Simulation summary

At the detailed balance with unit sticking on rev-vdW-DF2 level, AlH2(hfac) adsorbed on Al-terminated θ-CuAl2(001) (hfac: hexafluoroacetylacetonate) (remark: this method missed its lab check on binding energies) shows a log10 of the thermal desorption rate constant k_des in s⁻¹ at 200 °C of -9.3, a log10 of the thermal desorption rate constant k_des in s⁻¹ at 300 °C of -4.4 and a log10 of the thermal desorption rate constant k_des in s⁻¹ at 400 °C of -0.9.

According to rev-vdW-DF2, an overlayer of O atoms on β-Mo2N(001) (mixed Mo/N termination) (supercell area of 1.08 nm²) (remark: the surface itself rearranges; at best metastable in rev-vdW-DF2; the program warned about an electronic state; may be far too high, as forms that rebuild the surface were set aside) has a WF at 17.6 per nm² of 6.84 eV and a Bader net charge per adsorbed species (mean) at 17.6/nm² of -0.84 e.

According to hybrid DFT (HSE06), Ti occupying one Hf lattice site in an orthorhombic-phase Hf0.5Zr0.5O2 stack with TiN(111) top and bottom electrodes and excess O at an areal density of 5.6 nm⁻² (interface 1, orthorhombic Hf0.5Zr0.5O2 side, 3.0 Å from the electrode's outermost atomic plane, site with 7 bonds to O, sheet density 6.3×10¹³ cm⁻²) (remark: one site in one model; includes a false magnetism of the electrode; only its sign was checked against measurements) has a change in electron barrier height, ΔΦ_B,n (positive = higher EWF) of 0.15 eV.

At the rev-vdW-DF2 level, the reaction Ir(EtCp)(cod)(g) + 15/2 N2H4(g) → Ir(s) + 15 HCN(g) + 18 H2(g) (cod: 1,5-cyclooctadiene) (remark: this method missed its lab check, putting depositions too far uphill) shows an E_elec(products) − E_elec(reactants) of 18.54 eV, a reaction free energy at 200 °C with each gas at 1 bar of -3.08 eV, a reaction free energy at 300 °C with each gas at 1 bar of -6.55 eV and a reaction free energy at 400 °C with each gas at 1 bar of -10.08 eV.

According to PW6B95-D3(BJ)//ωB97X-D3(BJ), an intermediate of the gas-phase ligand exchange NbF5 + Al(N(CH3)2)3 → Nb(N(CH3)2)F4 + Al(N(CH3)2)2F (singlet, both breaking and forming bonds present) (remark: not checked against measurements) has an enthalpy relative to the separated reactants at 298 K of -174.6 kJ/mol.

At the DFT (PBEsol) level, the symmetrical tilt grain boundary (22-49)[1-100] in hcp ruthenium (remark: not checked against measurements) shows a work of separation, W_sep of 5.11 J m⁻².

At the PBEsol on r²SCAN geometries level, the coherent twin boundary through the anions on (111) in TaC in Fm-3m, #225 (remark: not checked against measurements) shows a fault energy per unit area of 557 mJ/m².

According to rev-vdW-DF2, the surface reaction Ti(NH)Cl3_ads → TiCl3_ads + NH_ads at the N/Ti-terminated (100) surface of TiN (remark: this method missed its lab check) has a barrier height from the adsorbed reactant to the transition state of 2.50 eV.

At the scalar-relativistic CCSD(T) level, a two-atom system of uncharged Sn and Ba in free space (lowest electronic state obtained, classical binary collision, repulsive part of the potential only, energy in the centre-of-mass frame) (remark: not checked against measurements) shows a σ_MT(E = 100 eV) of 6.15 Å², a σ_MT(E = 300 eV) of 3.82 Å², a σ_MT(E = 1000 eV) of 2.14 Å² and a σ_MT(E = 3000 eV) of 1.14 Å².

At the PBEsol + Boltzmann transport with a constant mean free path level, hexagonal Laves phase WBe2 (r2SCAN-optimized geometry) (remark: not checked against measurements) shows a Δρ_⊥/ρ_0 (orbital, averaged over three axes, Bλ = 100 T·nm) of 3.0 %, a Δρ_⊥/ρ_0 (orbital, averaged over three axes, Bλ = 1000 T·nm) of 76 %, a longitudinal orbital MR (three-axis average, field × mean free path = 100 T nm) of 1.5 % and a longitudinal orbital MR (three-axis average, field × mean free path = 1000 T nm) of 25 %.

At the ωB97M(2)//PBE0-D3(BJ) level, the gas-phase reaction RuHF4 → RuF3 + HF (remark: not checked against measurements) shows an enthalpy of reaction at 298 K of -11.6 kJ/mol.

At the LAK on r²SCAN geometries level, an O atom (bonded to 2 In, 1 Ga and 1 Zn at 1.96 to 2.19 Å) in amorphous oxide with a metal composition of In:Ga:Zn = 2:1:1 (sample 2, generated by quenching, no defect introduced) (remark: such values missed their lab check; a learned potential made the glass) shows a ¹⁷O QCC (C_Q) of -1.93 MHz.

According to a collision-limit estimate on ωB97M(2)//PBE0-D3(BJ), the gas-phase reaction TeMe(NEtMe) → TeMe + NEtMe (remark: not checked against measurements; spin-orbit coupling is treated only roughly) has a log10 of the upper-bound first-order rate constant (s⁻¹) in the high-pressure limit at 200 °C of -0.7, a log10 of the upper-bound first-order rate constant (s⁻¹) in the high-pressure limit at 300 °C of 2.7 and a log10 of the upper-bound first-order rate constant (s⁻¹) in the high-pressure limit at 400 °C of 5.1.

At the ωB97X-D3(BJ) level, gaseous ZrF(NH2) (name: amidofluorozirconium) (remark: a ground state's spin is unsure) shows an interatomic distance d(Zr-F) of 1.928 Å, an interatomic distance d(Zr-N) of 2.033 Å and a F–Zr–N valence angle of 130 degrees.

According to DFT (r2SCAN), a Zn atom (neighbours O at 1.95, 1.96 and 2.01 Å; H at 1.64 Å; nearest metal Ga at 2.83 Å; 1.64 Å from the defect) at interstitial H (charge -1; as H on metal; nearest metals Zn at 1.7 Å, Ga at 1.7 Å, Ga at 3.1 Å, In at 3.4 Å and In at 3.4 Å) in amorphous InGaZnO4 (a-InGaZnO4) (remark: not checked against measurements; a learned potential made the glass; usually not the lowest form at this charge; includes a lasting rearrangement of the glass; without the cell's charged background, about 0.2 eV higher per unit of positive charge; with the core hole its sign may differ) has an initial-state ΔBE(Zn 1s) vs. the Zn mean in the defect-free film of 0.36 eV and an initial-state ΔBE(Zn 1s) vs. the same atom without the defect of -0.15 eV.

According to unimolecular rate theory on ωB97M-V//PBE0-D3(BJ), gaseous Ni(tmeda)Cl2 (10 Pa in 100 Pa of N2, tmeda: tetramethylethylenediamine) (remark: this method missed its lab check on main-group rates; unsure, as CCSD(T) disagrees) has a log10 of an upper bound on the summed rates of all one-step unimolecular decomposition channels in s⁻¹ at 100 °C of -13.3, a log10 of an upper bound on the summed rates of all one-step unimolecular decomposition channels in s⁻¹ at 200 °C of -6.5, a log10 of an upper bound on the summed rates of all one-step unimolecular decomposition channels in s⁻¹ at 300 °C of -2.2, a log10 of an upper bound on the summed rates of all one-step unimolecular decomposition channels in s⁻¹ at 400 °C of 0.9 and a T(k_tot,upper = 0.01 s⁻¹) for one-step unimolecular decomposition of 305 °C.